Computed values

When KTaCl6 in Pmmn is calculated with r2SCAN+rVV10, the total magnetic moment per atom is 0.00 Bohr magnetons per atom.
We ran r2SCAN+rVV10 on FeI₂Li₃Se₂ in P-4m2 and found that its volume per atom is 26.4 Å^3/atom.
When La₂Na₂OSb₂ in I4/mmm is calculated with r2SCAN+rVV10, the ρ is 5.40 g/cc, the decomposition energy (negative if stable) is 57 meV per atom and the cohesive energy is 4.37 eV per atom.
When Ba₂NiO₆Po in Fm-3m is calculated with r2SCAN+U, the volume per atom is 14.1 Å^3/atom.